Calculated properties

LDA predicts that Ca at the Ga position in hexagonal GaS (1 out of 16) (remark: doubtful: the moment doesn't fit the electron count, so bands are partly filled on this k-mesh) has a net spin moment of the cell of 0.778 μB and a largest spin moment on one atom of 0.158 μB.

LDA gives RbPS3 (110) (Immm) (thickness t = 10.7 Å) (remark: doubtful: it includes the strain energy of another functional's geometry) a surface energy of 0.13 J/m².

SevenNet-l3i5 (machine-learned potential) predicts that Pt at the Rh position in RhSi2 (C2/m) (1 out of 12) has a substitution energy of 0.47 eV.

HSE predicts that P substituting for O (next to 1 Nb) in Li2TaNbO6 (Pmm2) (1 in 18) (remark: doubtful: it includes the strain energy of another functional's geometry) has a substitution energy of 6.64 eV.

PET-OMAD-S (machine-learned potential) predicts that C at the P position in NiIrCaP2 (I-4m2) (1 out of 10) has a substitution energy of 2.26 eV.

vdW-DF-C09 predicts that a neutral missing O atom (3-fold site) in WYO4 (Cmmm) (pure-element reservoirs, 24-atom supercell) (remark: doubtful: it includes the strain energy of another functional's geometry) has a defect formation energy of 6.19 eV.

HISS+SOC gives Nb2HfSi2 (100) (P4/mbm) (thickness t = 6.8 Å) a work function of 4.03 eV.

AM05 gives C at the N position (next to 4 Hf and 2 W) in W3HfN2 (P4mm) (1 out of 8) (remark: doubtful: it includes the strain energy of another functional's geometry) a substitution energy of 1.87 eV.

MACE-MPA-0 (machine-learned potential) gives a neutral Te antisite on the Sb site (site 3 of 3) in a sheet of ScSbSe2Te (pure-element reservoirs, 30-atom supercell) a defect formation energy of 0.77 eV.

GGA-PBEsol predicts that P at the O position (site 1 of 3) in SnSr2O4 (P42/ncm) (1 out of 16) (remark: doubtful: the moment doesn't fit the electron count, so bands are partly filled on this k-mesh) has a net spin moment of the cell of 0.750 μB and a largest spin moment on one atom of 0.323 μB.

GGA-PBEsol gives the (110) surface of Sc2FePt (P4/mmm) (6.7 Å film) a net moment of 0.29 μB per atom.

GGA-PBEsol predicts that As at the Ge position (site 2 of 6) in Ge6Si5C (Pm) (1 out of 12) has a density of states within about 0.4 eV of the Fermi level of 0.135 states/eV per atom.